Computed values

| crystal | space group | system | method | result | expt. |
|---|---|---|---|---|---|
| tetragonal ordered Ge₀.₁₂₅Si₀.₈₇₅ | P-4m2 | - | LDA+SOC | calculated widest gap near the Fermi level 0.368 eV; calculated gap between filled and empty levels 0.368 eV | - |
| orthorhombic yttrium tantalate | Pmn2₁ | neutral Y vacancy, supercell size: 24 atoms | HSEsol | calculated widest gap near the Fermi level 2.588 eV; calculated gap between filled and empty levels 2.588 eV; net spin moment of the cell 3 μB; largest spin moment on one atom 0.743 μB | undoped YTaO4 (phase not stated): optical gap = 5.0 eV (luminescence excitation spectrum) |
| monoclinic TaOCl₂Br | C2/m | - | RS-DDH | calculated widest gap near the Fermi level 4.548 eV; calculated gap between filled and empty levels 4.548 eV | - |
| BaAl2S2Se2 | Cccm | neutral Se vacancy, 42-atom cell | PBEsol0 | calculated widest gap near the Fermi level 3.751 eV; calculated gap between filled and empty levels 3.751 eV | - |